{"formula": "InP channel with an amorphous La2Si2O7 dielectric", "xc": "dielectric-dependent PBE0", "remark": "a learned potential made the glass; this method failed its lab check", "calculated band-gap energy of the gate insulator [eV]": 6.750}
{"formula": "amorphous Hf0.7Ta0.3O2.15 on monolayer MoSe2", "xc": "dielectric-dependent PBE0", "remark": "a learned potential made the glass; this method failed its lab check", "calculated band-gap energy of the gate insulator [eV]": 5.763}
{"formula": "GaN channel with an amorphous Ge0.6Si0.4O2 dielectric", "xc": "dielectric-dependent PBE0", "remark": "a learned potential made the glass", "calculated band-gap energy of the gate insulator [eV]": 7.802}
{"formula": "amorphous Ti0.9Al0.1O1.95 on Si", "xc": "dielectric-dependent PBE0", "remark": "a learned potential made the glass; this method failed its lab check", "calculated band-gap energy of the gate insulator [eV]": 4.754}
{"formula": "amorphous Y1O0.91N0.39 on InP", "xc": "dielectric-dependent PBE0", "remark": "a learned potential made the glass; this method failed its lab check", "calculated band-gap energy of the gate insulator [eV]": 3.440}
{"formula": "GaN channel with an amorphous Sc0.6Zr0.4O1.46N0.16 dielectric", "xc": "dielectric-dependent PBE0", "remark": "a learned potential made the glass", "calculated band-gap energy of the gate insulator [eV]": 4.758}
{"formula": "GaN channel with an amorphous Zr0.7Si0.3O2 dielectric", "xc": "dielectric-dependent PBE0", "remark": "a learned potential made the glass", "calculated band-gap energy of the gate insulator [eV]": 6.225}
{"formula": "amorphous Er0.6Al0.4O1.09N0.27 on GaN", "xc": "dielectric-dependent PBE0", "remark": "a learned potential made the glass; 4f levels left out", "calculated band-gap energy of the gate insulator [eV]": 4.607}